Calculated properties

DFT (r2SCAN) predicts that the (110) AgPbZn2(AsO4)3 surface (space group C2/c) has an E_vac − E_VBM of 7.3 eV.
r²SCAN+U gives the (100) Co2O3 surface (space group Pbcn) (spin-unpolarized) an E_vac − E_VBM of 6.1 eV.
r²SCAN+rVV10 gives the (0001) surface of LiAlC (space group R-3m) an E_vac − E_VBM of 2.5 eV.
r²SCAN+U+rVV10 predicts that the (001) surface of MgFe2O4 (space group R-3m) has an E_vac − E_VBM of 6.4 eV.
DFT (r2SCAN) predicts that the (11-24) Ba3(BO3)P surface (space group P6_3/mmc) has an E_vac − E_VBM of 1.9 eV.
r²SCAN+rVV10 predicts that the (11-20) surface of BeGaAsTe (space group R3m) has an E_vac − E_VBM of 5.3 eV.
r²SCAN+rVV10 predicts that the (100) Ba2AuO3 surface (space group Cmcm) has an E_vac − E_VBM of 3.0 eV.
DFT (r2SCAN) gives the (110) surface of Ce2Rh2O7 (space group Fd-3m) an E_vac − E_VBM of 3.9 eV.
DFT (r2SCAN) predicts that the (0001) B13C3N12 surface (space group P-3m1) has an E_vac − E_VBM of 5.3 eV.
DFT (r2SCAN) gives the (100) La2(CN2)3 surface (space group C2/m) an E_vac − E_VBM of 5.2 eV.
DFT (r2SCAN) predicts that the (100) surface of Na6Sn2(BO3)4(SO4) (space group Fd-3) has an E_vac − E_VBM of 5.4 eV.
DFT (r2SCAN) gives the (10-10) Li2HfNb6O11 surface (space group P-3m1) an E_vac − E_VBM of 4.2 eV.
DFT (r2SCAN) predicts that the (11-1) surface of La2Be2O5 (space group C2/c) has an E_vac − E_VBM of 5.0 eV.
DFT (r2SCAN) gives the (11-20) TlLaO3 surface (space group P6_3cm) an E_vac − E_VBM of 5.6 eV.
DFT (r2SCAN) gives the (101) Y3SiN4H surface (space group I4/mcm) an E_vac − E_VBM of 4.7 eV.
r²SCAN+rVV10 predicts that the (001) YInS2 surface (space group C2/m) has an E_vac − E_VBM of 5.6 eV.